First-principles data

| Compound | Symmetry | Case | Method | Result |
|---|---|---|---|---|
| ZrAgAl | P-6m2 | +0.75% uniaxial strain along [0001] | SOGGA | volume per atom 18 Å^3/atom |
| ZrRuZn2 | P4/mmm | on the lattice of ZrRuAu2 | HSE | calculated bandgap energy 0.0 eV |
| CoAg5 | P4/mmm | - | HSE | formation energy 0.1 eV/atom |
| Ru2O3 | C2/c | - | HSE12s+SOC | calculated bandgap energy 0.0 eV |